Simulation summary

ordered BiTa0.5Nb0.5O4 in C2
functional: r2SCAN
mass per unit volume: 8.627 g/cm3
mean nearest-neighbour distance: 1.987 Å
lattice constant a: 7.124 Å
b-axis lattice constant: 11.22 Å
lattice constant c: 5.064 Å
lattice parameter β (conventional cell): 128.8 degrees

Sn4S7Te in Pm
functional: r²SCAN+D3(BJ)
mass per unit volume: 4.698 g/cm3
mean nearest-neighbour distance: 2.599 Å
lattice constant a: 6.423 Å
b-axis lattice constant: 3.723 Å
lattice constant c: 12.22 Å
lattice parameter β (conventional cell): 90.02 degrees

Pd2AuSn in Fm-3m
functional: r2SCAN
mass per unit volume: 12.99 g/cm3
mean nearest-neighbour distance: 2.800 Å
lattice constant a: 6.465 Å
avg. NN distance at the Au site (8 neighbors): 2.800 Å

InPbSb2 in R-3m
functional: r2SCAN
mass per unit volume: 7.865 g/cm3
mean nearest-neighbour distance: 3.068 Å
lattice constant a: 4.379 Å
lattice constant c: 21.57 Å
avg. NN distance at the Pb site (6 neighbors): 3.175 Å

V2Co in I4/mcm
functional: r2SCAN
mass per unit volume: 7.181 g/cm3
mean nearest-neighbour distance: 2.401 Å
lattice constant a: 5.625 Å
lattice constant c: 4.701 Å
avg. NN distance at the V site (15 neighbors): 2.768 Å

Ti3Mo3Sb2 in R32
functional: r2SCAN
mass per unit volume: 8.408 g/cm3
mean nearest-neighbour distance: 2.624 Å
lattice constant a: 7.228 Å
lattice constant c: 8.838 Å
avg. NN distance at the Ti site (14 neighbors): 2.970 Å

AgHg2BSe2S2 in Pmn21
functional: HSE06
mass per unit volume: 6.861 g/cm3
mean nearest-neighbour distance: 2.201 Å
lattice constant a: 8.077 Å
b-axis lattice constant: 6.786 Å
lattice constant c: 6.552 Å
average S nearest-neighbor distance: 1.918 Å

NaMg4As3 in R-3m
functional: PBEsol
mass per unit volume: 3.122 g/cm3
mean nearest-neighbour distance: 2.666 Å
lattice constant a: 4.383 Å
lattice constant c: 33.09 Å
mean first-shell distance at the Mg site: 2.659 Å

zinc-blende SiGe in F-43m, +2% biaxial strain in the (110) plane
functional: r2SCAN
mass per unit volume: 3.803 g/cm3
mean nearest-neighbour distance: 2.415 Å
minimum distance from Ge to its nearest neighbors: 2.415 Å
distance from germanium to the furthest atom in its first coordination sphere: 2.439 Å
out-of-plane strain normal to (110): -0.756 %

Bi2O2Se in Immm
functional: r2SCAN
mass per unit volume: 7.768 g/cm3
mean nearest-neighbour distance: 2.457 Å
lattice constant a: 3.963 Å
b-axis lattice constant: 4.270 Å
lattice constant c: 13.37 Å
avg. NN distance at the O site (4 neighbors): 2.371 Å

SrAl2HfO6 in R3
functional: r2SCAN
mass per unit volume: 6.550 g/cm3
mean nearest-neighbour distance: 1.959 Å
lattice constant a: 5.232 Å
lattice constant c: 13.35 Å
avg. NN distance at the Al site (6 neighbors): 1.934 Å

Cu2MgSnS2Se2 in C2
functional: r2SCAN
mass per unit volume: 4.592 g/cm3
mean nearest-neighbour distance: 2.370 Å
lattice constant a: 12.45 Å
b-axis lattice constant: 5.651 Å
lattice constant c: 5.667 Å
lattice parameter β (conventional cell): 116.8 degrees

Cr5Al4Si in P4/mmm
functional: PBEsol
mass per unit volume: 5.035 g/cm3
mean nearest-neighbour distance: 2.557 Å
lattice constant a: 2.991 Å
lattice constant c: 14.60 Å
mean first-shell distance at the Cr site: 2.652 Å

ScLaO3 in C2/c
functional: PBEsol
mass per unit volume: 5.889 g/cm3
mean nearest-neighbour distance: 2.131 Å
lattice constant a: 9.888 Å
b-axis lattice constant: 5.685 Å
lattice constant c: 9.866 Å
lattice parameter β (conventional cell): 109.5 degrees
measured: ScLaO3 (perovskite, Pnma): density 5.786 g/cm³ (from unit-cell volume)

In3NSb2 in P3m1
functional: r2SCAN
mass per unit volume: 5.932 g/cm3
mean nearest-neighbour distance: 2.506 Å
lattice constant a: 4.253 Å
lattice constant c: 10.76 Å
avg. NN distance at the N site (4 neighbors): 2.409 Å

ordered Zn0.5Cd0.5S0.5Se0.5 in Cm
functional: HSE06
mass per unit volume: 4.939 g/cm3
mean nearest-neighbour distance: 2.437 Å
lattice constant a: 15.18 Å
b-axis lattice constant: 4.071 Å
lattice constant c: 7.112 Å
lattice parameter β (conventional cell): 117.9 degrees

Fr2Na3BrCl4 in Cm
functional: r2SCAN
mass per unit volume: 3.809 g/cm3
mean nearest-neighbour distance: 2.928 Å
lattice constant a: 15.59 Å
b-axis lattice constant: 4.557 Å
lattice constant c: 11.00 Å
lattice parameter β (conventional cell): 124.7 degrees

CsB2NbO6 in R-3m
functional: r2SCAN
mass per unit volume: 3.988 g/cm3
mean nearest-neighbour distance: 1.617 Å
lattice constant a: 5.158 Å
lattice constant c: 18.62 Å
avg. NN distance at the Cs site (6 neighbors): 3.241 Å

MgIn2O4 in R3m
functional: r2SCAN
mass per unit volume: 5.961 g/cm3
mean nearest-neighbour distance: 2.078 Å
lattice constant a: 6.347 Å
lattice constant c: 15.23 Å
mean first-shell distance at the In site: 2.156 Å

HfAuNiCu in Pmmm
functional: r2SCAN
mass per unit volume: 13.66 g/cm3
mean nearest-neighbour distance: 2.659 Å
lattice constant a: 3.706 Å
b-axis lattice constant: 3.815 Å
lattice constant c: 4.280 Å
avg. NN distance at the Au site (12 neighbors): 2.785 Å

Na2LiO3 in Cm
functional: r2SCAN
mass per unit volume: 2.236 g/cm3
mean nearest-neighbour distance: 1.823 Å
lattice constant a: 5.971 Å
b-axis lattice constant: 10.95 Å
lattice constant c: 4.943 Å
lattice parameter β (conventional cell): 111.9 degrees

La2Ag in I4/mmm
functional: r2SCAN
mass per unit volume: 6.973 g/cm3
mean nearest-neighbour distance: 3.290 Å
lattice constant a: 3.865 Å
avg. NN distance at the La site (9 neighbors): 3.511 Å

CdB2GeO6 in R-3
functional: r2SCAN
mass per unit volume: 5.184 g/cm3
mean nearest-neighbour distance: 1.521 Å
lattice constant a: 4.696 Å
lattice constant c: 15.23 Å
avg. NN distance at the Cd site (6 neighbors): 2.319 Å

Ba3SrAu2O4I2 in Cm
functional: r2SCAN
mass per unit volume: 6.028 g/cm3
mean nearest-neighbour distance: 2.435 Å
lattice constant a: 20.84 Å
b-axis lattice constant: 4.310 Å
lattice constant c: 7.483 Å
lattice parameter β (conventional cell): 96.94 degrees